Computed values

| Compound | Space group | Theory | Remark | Result |
|---|---|---|---|---|
| rhombohedral C3Gd2N6 | No. 167 | r2SCAN | - | average spin moment per Gd atom including induced moments 7 μB |
| Ba3U2PuO9 | C2/m | r2SCAN+U | - | E_f -3.4 eV atom⁻¹ |
| orthorhombic LiO3RbTh | No. 63 | r2SCAN | - | average net Bader charge per Rb atom 0.84 e; average net Bader charge per Li atom 0.87 e; average net Bader charge per Th atom 2.64 e; average net Bader charge per O atom -1.45 e |
| filled skutterudite Fe4LaP12 | - | r2SCAN | - | occupation n_3p per P atom 3.4; DOS-weighted average of E − EF over occupied P 3p states -3.85 eV |
| La2Sc3In4 | P21/c | r2SCAN | - | C11 89.3 GPa; C12 57.7 GPa; C13 34.3 GPa; C22 81.8 GPa; C23 36.9 GPa; C33 113 GPa |
| monoclinic CrGeSe3Tl | No. 11 | r2SCAN+rVV10 | - | hull distance 13 meV atom⁻¹; E_coh per atom 3.61 eV atom⁻¹; volumetric mass density 6.35 g/cm³; E_form (SOC) -0.539 eV atom⁻¹ |
| Cs2SrP4O12 | I-4 | r2SCAN | - | mn* parallel to the (001) plane 0.52 m_e; electron effective mass along the c axis 0.57 m_e |
| triclinic C32H32CuN2O10 | No. 2 | r2SCAN+rVV10 | - | total magnetic moment per atom 0.0 Bohr magnetons per atom |
| trigonal BaBr6CdPb | No. 163 | r2SCAN+rVV10 | - | principal EFG component Vzz at the Ba site 1.04 ×10²¹ V/m²; quadrupole asymmetry parameter for barium 0.00; size of the Ba NMR quadrupolar coupling CQ 5.91 MHz; Ba NQR frequency ν_NQR (highest line) 2.95 MHz; principal EFG component Vzz at the Pb site 3.54 ×10²¹ V/m²; quadrupole asymmetry parameter for lead 0.00 |
| cubic SeTe | No. 225 | r2SCAN+rVV10 | metallic, and in good metals electrons carry most of the heat | K/G 6.60; longitudinal elastic wave velocity (vl) 3.57 km/s; transverse acoustic velocity 1.27 km/s; mean sound speed 1.44 km/s; Debye temp. 143 K; κ_min 0.38 W/mK |
| triclinic Cu2NiPSe4 | No. 1 | r2SCAN | - | average net Bader charge per Cu atom 0.43 e; average net Bader charge per Ni atom 0.43 e; average net Bader charge per P atom 0.40 e; average net Bader charge per Se atom -0.42 e |
| monoclinic BCs2KP2 | No. 12 | r2SCAN+rVV10 shifted to the HSE06 gap | - | calculated absorption onset energy minus bandgap 0.15 eV; direct absorption edge (α = 10 μm⁻¹) 2.92 eV; direct absorption coefficient at 589 nm 0.00 per μm; ideal PCE at 0.5 μm absorber thickness (direct transitions only) 8.3 % |